Computed values

La<sub>2</sub>CuTiO<sub>6</sub> (No. 123), external pressure of 6 GPa by PBE+U → density of states within about 0.2 eV of the Fermi level 0.117 states/eV per atom